{"formula": "fcc Sc", "xc": "r²SCAN", "net magnetic moment [μB per atom]": 0.92}
{"formula": "Sc6Ru5", "sg": "Immm", "xc": "r²SCAN", "density [g/cm³]": 6.62, "energy above competing phases [meV/atom]": 67, "cohesive energy [eV/atom]": 5.56, "states at Fermi level [per eV per atom]": 0.60}